Simulation summary

Within HSE06 hybrid DFT, tetragonal CaSbO₂I in I4mm, No. 107 is found to have a calculated direct gap Eg^dir of 2.99 eV.

Within HSE06+D3, hexagonal KAuTe in P6₃/mmc, No. 194 is found to have a calculated direct gap Eg^dir of 0.13 eV, a volumetric mass density of 7.04 g/cm³ and an energy above the convex hull of competing phases of -42 meV/atom.

CsAsS2 in C2/m was studied in HSE06 hybrid DFT, where its calculated direct gap Eg^dir equals 2.11 eV, its volumetric mass density equals 3.27 g/cm³ and its energy above the convex hull of competing phases equals 16 meV/atom.

Within HSE06 hybrid DFT, rhombohedral perovskite CsGeCl₃ is found to have a calculated direct gap Eg^dir of 2.81 eV.

Within r2SCAN+rVV10, rhombohedral LiAsF₆ in R-3, No. 148 is found to have a calculated direct gap Eg^dir of 6.79 eV.

half-Heusler HoNiSb was studied in HSE06 hybrid DFT (remark: 4f levels left out), where its calculated direct gap Eg^dir equals 1.55 eV.

wurtz-stannite Li₂CdSiS₄ was studied in HSE06 hybrid DFT, where its calculated direct gap Eg^dir equals 3.96 eV. In experiments on it, the band gap is 3.76 eV (orthorhombic).

orthorhombic ScSCl in Pmmn, No. 59 was studied in HSE06 hybrid DFT, where its calculated direct gap Eg^dir equals 3.08 eV.

Within HSE06 hybrid DFT, orthorhombic Cs₂(N₃)(OH) in Pnma, No. 62 is found to have a calculated direct gap Eg^dir of 5.37 eV.

Within HSE06 hybrid DFT, tetragonal Cu₃In₃Te₄I₄ in P-4, No. 81 is found to have a calculated direct gap Eg^dir of 1.52 eV.

Within HSE06 hybrid DFT, monoclinic K₂CuVO₅ in P2₁/m, No. 11 is found to have a calculated direct gap Eg^dir of 2.37 eV.

Within r2SCAN+rVV10, rhombohedral CsLaTe₂ in R-3m, No. 166 is found to have a calculated direct gap Eg^dir of 2.33 eV.

aragonite-type LaBO₃ was studied in HSE06 hybrid DFT, where its calculated direct gap Eg^dir equals 6.77 eV.

Within HSE06 hybrid DFT, orthorhombic NbO₂Br in Ama2, No. 40 is found to have a calculated direct gap Eg^dir of 2.69 eV.

tetragonal RbNa₂BN₂ in I4/mmm, No. 139 was studied in HSE06 hybrid DFT, where its calculated direct gap Eg^dir equals 3.69 eV.

Within r2SCAN meta-GGA, SrSi6N8 in Imm2 is found to have a calculated direct gap Eg^dir of 4.11 eV.

rhombohedral BaThP₂ in R-3m, No. 166 was studied in HSE06 hybrid DFT, where its calculated direct gap Eg^dir equals 0.99 eV, its volumetric mass density equals 6.03 g/cm³ and its energy above the convex hull of competing phases equals -41 meV/atom.

Within HSE06 hybrid DFT, trigonal CuSbTe₂ in P3m1, No. 156 is found to have a calculated direct gap Eg^dir of 0.88 eV, a volumetric mass density of 6.42 g/cm³ and an energy above the convex hull of competing phases of 21 meV/atom.

orthorhombic Cs₂PoSe₂ in Immm, No. 71 was studied in HSE06 hybrid DFT, where its calculated direct gap Eg^dir equals 1.15 eV and its calculated band gap including spin-orbit coupling equals 1.40 eV.

rhombohedral Na₂Th₂P₃F in R3m, No. 160 was studied in r2SCAN meta-GGA, where its calculated direct gap Eg^dir equals 1.29 eV.

orthorhombic HgTe₂O₅ in Pbcn, No. 60 was studied in HSE06 hybrid DFT, where its calculated direct gap Eg^dir equals 3.13 eV.

monoclinic Li(H₂Se)(SeH) in C2/m, No. 12 was studied in HSE06 hybrid DFT, where its calculated direct gap Eg^dir equals 4.30 eV.

monoclinic AgSbP₂S₆ in P2₁, No. 4 was studied in r2SCAN+rVV10, where its calculated direct gap Eg^dir equals 1.86 eV.

orthorhombic TlAgSe in Pnma, No. 62 was studied in HSE06 hybrid DFT, where its calculated direct gap Eg^dir equals 1.15 eV, its volumetric mass density equals 8.63 g/cm³ and its energy above the convex hull of competing phases equals 10 meV/atom. In the lab, it shows a density of 8.93 g/cm³ (TiNiSi type, X-ray diffraction).